Calculated properties

GGA-PBE gives the (101̄0) surface of cobalt aluminide (CoAl) [R3̄m, No. 166] (3.9 Å thick layer) a mean distance to the nearest neighbour of 2.371 Å, a distance between the film's outermost nuclei of 2.700 Å and a shortest distance between two atoms of 2.349 Å.
GGA-PBE gives the (11-20) surface of InAlN2 [P3m1] (10.0 Å film) a mean distance to the nearest neighbour of 1.936 Å, a distance between the film's outermost nuclei of 8.766 Å and a shortest distance between two atoms of 1.824 Å.
GGA-PBE gives the (100) surface of TaWN₂ (tantalum tungsten nitride) [Imm2, No. 44] (7.3 Å thick layer) a mean distance to the nearest neighbour of 2.135 Å, a distance between the film's outermost nuclei of 5.697 Å and a shortest distance between two atoms of 2.069 Å.
GGA-PBE predicts that the (112̄0) surface of RbLaO₂ (rubidium lanthanum oxide) [R3̄m, No. 166] (3.8 Å thick layer) has a mean distance to the nearest neighbour of 2.333 Å, a distance between the film's outermost nuclei of 2.139 Å and a shortest distance between two atoms of 2.196 Å.
GGA-PBE gives an ordered Ta₀.₅Nb₀.₅Al₃(010) slab [C2/m, No. 12] (9.6 Å thick layer) a mean distance to the nearest neighbour of 2.709 Å, a distance between the film's outermost nuclei of 7.758 Å and a shortest distance between two atoms of 2.662 Å.
GGA-PBE gives a (101) film of intermetallic NiFe (thickness ≈ 10 Å, indexed as {111} in the underlying cubic cell, Ru substituted for the outermost Fe) a mean distance to the nearest neighbour of 2.509 Å, a height between the outermost atoms of 8.339 Å and a distance from a replaced site to the nearest atom of the rest of the film of 2.515 Å.
GGA-PBEsol predicts that a sheet of Sn2ZrPtS4Se4 has a mean distance to the nearest neighbour of 2.510 Å, a height between the outermost atoms of 3.332 Å, a lattice constant a of 7.292 Å, a lattice constant b of 12.84 Å, a mean distance from Pt to its 6 nearest neighbours of 2.440 Å and a mean distance from Zr to its 6 nearest neighbours of 2.620 Å.
r²SCAN predicts that the (001) surface of palladium diarsenide (PdAs₂) [Pa3̄, No. 205] (6.0 Å thick layer) has a mean distance to the nearest neighbour of 2.397 Å, a distance between the film's outermost nuclei of 4.103 Å and a shortest distance between two atoms of 2.382 Å.
GGA-PBE gives a rock-salt thallium iodide(110) slab (7.6 Å thick layer) a mean distance to the nearest neighbour of 3.488 Å, a distance between the film's outermost nuclei of 4.914 Å and a shortest distance between two atoms of 3.457 Å.
GGA-PBE gives the (100) surface of In2GaSb3 [I-4m2] (4.6 Å film) a mean distance to the nearest neighbour of 2.744 Å, a distance between the film's outermost nuclei of 3.273 Å and a shortest distance between two atoms of 2.648 Å.
GGA-PBEsol gives the (11-20) surface of NiAuCu2In2 [P3m1] (4.4 Å film) a mean distance to the nearest neighbour of 2.550 Å, a distance between the film's outermost nuclei of 2.877 Å and a shortest distance between two atoms of 2.415 Å.
GGA-PBEsol predicts that a sheet of Al₂BN₃ has a mean distance to the nearest neighbour of 1.579 Å, a height between the outermost atoms of 0.000 Å, a lattice constant a of 5.054 Å, a mean distance from B to its 3 nearest neighbours of 1.466 Å and a mean distance from Al to its 3 nearest neighbours of 1.804 Å.